HCOOH adsorbed on Mo(110) precovered with 4.5 N(CH3)2 per nm², 1.12 nm² cell by rev-vdW-DF2 (remark: the layer rearranges into a higher form than its reference, and a lower one may exist) => minimum adsorbate–surface O–Mo distance 2.14 angstrom, minimum adsorbate–surface C–Mo distance 2.17 angstrom, longest O-C bond length in the adsorbate 1.47 angstrom, r(C–H) within the adsorbate 1.10 angstrom, r(O–H) within the adsorbate 0.98 angstrom
In-Ga-O in the amorphous phase (In:Ga at. ratio 1:2), O atom (neighbours Ga at 2.09 Å (which has 5 O), In at 2.15 Å (5 O), In at 2.18 Å (6 O), In at 2.23 Å (6 O); 2.95 Å from the defect) at interstitial H (charge -1; as H on metal; nearest metals In at 1.9 Å, In at 2.0 Å, Ga at 3.2 Å, Ga at 3.2 Å and In at 3.5 Å) by HSE06 ΔSCF on r²SCAN geometries (remark: not checked against measurements; a learned potential made the glass; usually not the lowest form at this charge; includes a lasting rearrangement of the glass; without the cell's charged background, about 0.2 eV higher per unit of positive charge) => O 1s binding energy relative to the average for oxygen in the defect-free film 0.04 eV
clean (111) surface of platinum, C atom (in C2H5Al; bonded to 3 H and C) of reacted AlEt3 (split into C2H5Al (on Pt) and 2 × C2H5 (on Pt)), coverage 0.94 per nm² by r²SCAN on r²SCAN+rVV10 geometries (remark: other products may be lower; a charge-transfer final state, so the main line may lie higher) => Bader charge on core-ionised C, counting the hole's positive charge -1.09 e, Bader electron gain ΔN of the adsorbate in response to core ionization (overestimates the transferred charge) 0.51
w-aluminium nitride, Ta on the Al site (Ta_Al), charge -1, spin 3/2, about Cs symmetry, nucleus: Al with 4 N at 1.85 to 1.92 Å, 2.93 Å from the atom with the most spin, mean of 2 alike by r²SCAN on HSE06 geometries (remark: sensitive to the k-mesh; the sign means little, as η is near 1) => aluminum-27 nuclear quadrupole coupling eQV_zz/h 1.92 MHz
a Si vacancy near the interface of Si4O5N2 on Si(001), 0.6 Å into the Si from interface 2, at a site bonded to 2 O + 2 Si by HSE06 (remark: one site in one model; a metastable level; a nearby site is lower; a lower state of another sort isn't counted; the defect moves or rebonds away from this site; includes a wider rearrangement of the stack; its rebonding leaves an atom further out short of a bond; this method missed its lab check; includes rebonding) => ε_vert(-1→0) − E_V(Si) 0.17 eV, Franck-Condon shift in the final state of the -1 → 0 charge transition 0.93 eV, total mass-weighted displacement, 0/-1 20.6 amu^½ Å
fluorinated alpha-Al2O3(0001), 15.3 F/nm², reaction Al(SCH3)* + F* + CH3SH(g) → Al(SCH3)2* + HF(g) at a top Al atom (originally bonded to 3 O and 3 F), 1.37 nm² cell by HSE06-D3(BJ)//r²SCAN+rVV10 (remark: not checked against measurements; a state may be metastable) => ΔE_rxn for the ligand-uptake step 1.66 eV
the reaction AlH(CH3)2* → Al(CH3)2* + H* on Al-terminated RuAl(100) precovered with 11.2 CO per nm², 1.07 nm² cell by harmonic transition-state theory on rev-vdW-DF2 (remark: this method missed its lab check on clean surfaces' barriers; the surface itself rearranges; the layer rearranges into a higher form than its reference, and a lower one may exist) => log10 γ (reaction probability per gas-phase collision with the surface, no blocking by the layer, 300 °C) -16.9
N on Si's site with added H near the interface of pseudomorphic Si0.75Ge0.25 on Si(001), 0.3 Å into the Si0.75Ge0.25 from interface 1 by HSE06 (remark: one site in one model; not checked against measurements) => H binding energy at fixed charge state q = +1 (free-atom reference, positive = bound) 2.30 eV, H binding energy at fixed charge state q = -1 (free-atom reference, positive = bound) 1.98 eV
Al3Sc (space group Pm-3m), Ca migration by the vacancy mechanism, on Al's site, paired with a vacancy of Al by RPBE on r²SCAN geometries (remark: not checked against measurements) => E_b(solute–vacancy), with E_b > 0 for attraction 0.46 eV
wurtzite Al0.75Sc0.25N carrying Ca on the cation sublattice at 2.08% site occupancy and O on the anion sublattice at 2.08% site occupancy, stress-free, one quasi-random Al35Sc12CaN47O cell, uniform polarization reversal through the layered hexagonal structure by r²SCAN+rVV10 (remark: this method missed its lab check; real films switch at far lower fields) => forward intrinsic coercive field (maximum-slope estimate from the switching path) 17.6 MV/cm, E_c (intrinsic, max. path slope, backward) 17.1 MV/cm
m-zirconium oxide, Si–Sr complex (Si_Zr–Sr_Zr), charge -1, spin 1/2, about C1 symmetry, nucleus: Zr with 7 O at 2.03 to 2.24 Å, 2.21 Å from the atom with the most spin by HSE06 (remark: this charge is never the stable one) => C_Q(⁹¹Zr) 29.4 MHz, asymmetry of the EFG tensor 0.65, local spin population from Voronoi analysis -0.007 electrons, l = 0 projected spin population in the atom's PAW sphere -0.002 electrons, atomic p spin population ρ_p (PAW sphere) -0.001 electrons, d-orbital spin population in the atom's PAW sphere -0.005 electrons
In-Zn-O in the amorphous phase (In:Zn at. ratio 2:1), O atom (bonded to 1 In and 3 Zn; 3.11 Å from the defect) at an O vacancy holding one H (charge -1; as H on metal; the missing O was bonded to 2 In and 2 Zn; nearest metals Zn at 1.8 Å, In at 1.8 Å, Zn at 2.3 Å, In at 2.3 Å and Zn at 3.3 Å) by HSE06 on r²SCAN geometries (remark: such values missed their lab check; a learned potential made the glass; the structure isn't a minimum in HSE06; it may ionize in a larger cell; metals trap two of the electrons, and in HSE06 such forms are almost never as stable as charge +1) => ¹⁷O NMR quadrupolar coupling parameter C_Q 1.32 MHz
bare Ru(0001), N atom (bonded to C and Mo, and to Ru of the surface) of intact adsorbed Mo(NtBu)2(NMe2)2, coverage 0.63 per nm² by r²SCAN+rVV10 (remark: partly dissociated, with a bond stretched by over 18%) => length of the N–C bond 1.47 angstrom, length of the N–Mo bond 1.91 angstrom, N–Ru bond length to the surface 2.02 angstrom, height along the surface normal, measured from the adsorbate-free slab's topmost heavy atom 2.1 angstrom
single W adatom on the Al_0.75Zn_0.25 top layer of Al(111) by r²SCAN+rVV10 (remark: this method missed its lab check on metal adatoms; a lower site may have been missed; functionals disagree on its spin; the added element's arrangement is assumed; one such structure, met by chance) => E_ad from the free atom, after surface incorporation or rearrangement -7.361 eV
rutile germanium oxide, Ir on the Ge site (Ir_Ge), net spin 1 μB at charge 0 and 0 μB at charge -1 by HISS (remark: such values missed their lab check) => vertical PL energy, conduction band electron captured by the defect at q = 0 0.92 eV, vertical excitation energy from the defect level to the CBM, initial charge state -1 2.56 eV, vertical emission energy for radiative hole capture at charge state -1 2.48 eV, Franck-Condon photoionization energy for hole release from charge 0 4.11 eV
diamond (carbon), O–Sn complex (O_C–Sn_C), charge +1, Cs symmetry by HSE06 at r²SCAN's lattice => interatomic distance d_O–C from the defect O, averaged over 2 adjacent C atoms 1.443 angstrom
amorphous In-Ga-Zn-O (In:Ga:Zn = 1:3:2), In atom (bonded to 6 O; 3.98 Å from the defect) at interstitial H (charge -1; as H on metal; nearest metals Zn at 1.7 Å, Zn at 1.7 Å, Ga at 2.6 Å, Ga at 3.0 Å and Zn at 3.6 Å) by LAK on r²SCAN geometries (remark: such values missed their lab check, which had only other elements; a learned potential made the glass; usually not the lowest form at this charge) => indium-115 quadrupolar coupling C_Q 268 MHz
hafnium dioxide (HfO2) (space group Pca21, orthorhombic), Sr–Sr complex (Sr_Hf–Sr_Hf), charge -1, spin 1/2, about C1 symmetry, nucleus: Hf with 7 O at 2.01 to 2.29 Å, 2.09 Å from the atom with the most spin by PBEsol on HSE06 geometries (remark: the electron may be partly the host's own; the isotropic part lacks core polarization) => ¹⁷⁷Hf Fermi contact hyperfine interaction -17.5 MHz, ¹⁷⁷Hf dipolar HFC A_dip (A∥ = A_iso + 2A_dip) -0.70 MHz
SiH2Cl2* → SiHCl2* + H* on Si-terminated IrSi(011) (b < a < c) with 7.6 Si nm⁻² preadsorbed, 1.57 nm² cell by optB88-vdW//rev-vdW-DF2 (remark: the same calculation in rev-vdW-DF2 missed its lab check on clean surfaces' barriers) => barrier height from the adsorbed reactant to the transition state 0.22 eV, E_TS relative to the gas-phase reactant -0.28 eV, change in apparent activation energy relative to the clean surface, both measured from the gas phase 0.11 eV
α-quartz silicon(IV) oxide, B–S complex (B_Si–S_O), in its lowest form at each charge by HSE06 (remark: the supercell may bias an open shell's anisotropy; not checked against measurements) => slope of the defect formation energy versus biaxial strain in the (001) plane (tensile positive) for charge state 0 -64 meV/%, rate of change of the formation energy with uniaxial-stress tensile strain along [100], q = 0, lowest value over orientations -81 meV/%, strain derivative of the defect formation energy for uniaxial stress along [100] (tensile strain positive), charge state 0, maximum over defect orientations 8 meV/%
gas-phase dissociative ionization e⁻ + CoCp(PF3) → CoCp⁺ + PF3 + 2 e⁻ by r²SCAN-D4//ωB97X-D3(BJ) (remark: not checked against measurements) => thermochemical threshold E_th(0 K) 9.03 eV
H-terminated Ge(100)-(2×1) (one H per dimer atom), etch step (*Ge)2(*GeH)Ge(CH3) + HF(g) → (*Ge)2GeF(CH3) + *GeH2 (HF breaking the Ge-Ge dimer bond), 1.28 nm² cell by transition-state theory on rev-vdW-DF2//r²SCAN+rVV10 (remark: r2SCAN+rVV10 missed its lab check on barriers) => log base 10 of the number of barrier crossings per second per open site from the gas at 25 °C and 1 Torr -14.0, log base 10 of the number of barrier crossings per second per open site from the gas at 250 °C and 1 Torr -6.7, log base 10 of the number of barrier crossings per second per open site from the gas at 600 °C and 1 Torr -2.7, log10 of the rate constant in s⁻¹ for passage from the adsorbed state through the TS at 25 °C -7.8, log10 of the rate constant in s⁻¹ for passage from the adsorbed state through the TS at 250 °C 0.6
the gas-phase ligand exchange MoOCl3 + Zn(C2H5)2 → MoO(C2H5)Cl2 + Zn(C2H5)Cl by transition-state theory with Eckart tunneling on r²SCAN-D4//ωB97X-D3(BJ) (remark: not checked against measurements; a lower saddle may exist; overstated, as the saddle lies below the reactants) => decadic logarithm of the reaction rate constant in cm³ per molecule per second at 100 °C in the high-pressure limit -14.1, decadic logarithm of the reaction rate constant in cm³ per molecule per second at 200 °C in the high-pressure limit -14.6, decadic logarithm of the reaction rate constant in cm³ per molecule per second at 300 °C in the high-pressure limit -14.9, decadic logarithm of the reaction rate constant in cm³ per molecule per second at 400 °C in the high-pressure limit -15.1
ditantalum carbide (Ta2C) (space group P-3m1, trigonal), B interstitial (B_i), most stable site, B taken from B2H6 with release of H2 by r²SCAN+rVV10 on rescaled r²SCAN geometries (remark: not checked against measurements) => energy of solution ΔE_sol (ZPE not included) 0.33 eV, dissolution energy with r2SCAN zero-point correction 0.02 eV
gas-phase Al(C2H5)F2 + Zn(C2H5)2 ligand-exchange product complex before dissociation into Al(C2H5)2F and Zn(C2H5)F, singlet by ωB97X-D3(BJ) => Zn–F distance (bond formed in the reaction) 1.98 angstrom, MBO of the Zn–F bond that forms in the reaction 0.37
N2 on the (111) surface of iridium precovered with 9.7 oxygen atoms per nm², 1.03 nm² cell by optB88-vdW//rev-vdW-DF2 (remark: the same calculation in rev-vdW-DF2 missed its lab check on clean surfaces; the search may have missed a lower arrangement of the layer) => adsorption energy, with more negative values meaning stronger binding -0.19 eV
the reaction RuO4* → RuO3* + O* on Ru/Si-terminated CsCl-type RuSi(110) precovered with 4.1 I per nm², 0.97 nm² cell by r²SCAN+rVV10//rev-vdW-DF2 (remark: the same calculation in rev-vdW-DF2 missed its lab check on clean surfaces' barriers; the surface itself rearranges; the layer rearranges into a higher form than its reference, and a lower one may exist; an earlier saddle may be higher) => barrier height from the adsorbed reactant to the transition state 0.26 eV, E_TS relative to the gas-phase reactant -4.16 eV, change in apparent activation energy relative to the clean surface, both measured from the gas phase 0.38 eV
the aqueous oxidation of the Si-Si bond of SiF3-Si(OH)3 (a cluster model of silicon) by peracetic acid, 3 further explicit waters, etchant at 1 mol/L, multistep oxidation by PBE0-D3(BJ)/SMD//B3LYP-D4 (remark: this method missed its lab check) => ΔG‡(25 °C, largest rise from reactants or any earlier minimum) 22.8 kJ/mol, per-bond log10 TST rate (rate in s⁻¹) for 1 M etchant at T = 25 °C 8.8
second transition state in the aqueous oxidation of the Si-C bond of Si(OH)2F-CH3 (a cluster model of a low-k organosilicate) by HO2⁻, 3 further explicit waters, etchant at 1 mol/L, multistep oxidation; at this point: C-O forms, Si-C breaks, O-O breaks and H transfer by ωB97M-V/SMD//B3LYP-D4 (remark: probably too high, as this functional overestimates saddles with a long O-O bond) => Si–C(leaving group) Wiberg bond index 0.41, IAO atomic charge at the Si centre 1.87 e, partial charge on the leaving carbon from intrinsic atomic orbital analysis -0.75 e
Al7BN8 (space group Cm), Au on Al's site, an ordered alloy, on the 4b site with 4 N neighbours at a mean 1.90 Å by HSE06 (remark: a charge may not be stable) => 0–0 transition energy for electron capture starting from charge state -1 2.67 eV, lattice reorganization energy λ (e⁻ capture, initial q = -1) 0.78 eV, ⟨ħω⟩ (e⁻ capture, initial q = -1) 76 meV, lower limit of the Huang-Rhys parameter for electron capture at q = -1 10.2, classical barrier for nonradiative electron capture in the -1 charge state 1.15 eV, peak photon energy emitted if electron capture by the -1 charge state is radiative 1.89 eV
third intermediate in the aqueous cleavage of the Si-O bond of Si(OSi(OH)3)F2-OSi(OH)3 (a cluster model of SiO2) by HF2⁻, 3 further explicit waters, etchant at 1 mol/L, associative path; at this point: adduct by ωB97M-V/SMD//B3LYP-D4 => Si–O(leaving group) Wiberg bond index 0.35, IAO atomic charge at the Si centre 1.97 e, partial charge on the leaving oxygen from intrinsic atomic orbital analysis -0.85 e
hydroxylated wz-ZnO(0001) (5.6 μ-OH nm⁻²), O atom (in C2H5O; bonded to C, and to 3 Zn of the surface) of the adsorbed product of the step OH* + EtOH → OEt* + H2O, coverage 0.92 per nm² by PBEsol ΔSCF on r²SCAN+rVV10 geometries (remark: not checked against measurements; the slab has an unscreened polarization field; the product may have lower forms) => O 1s XPS binding-energy shift relative to O bonded to H and C in gaseous ethanol -4.43 eV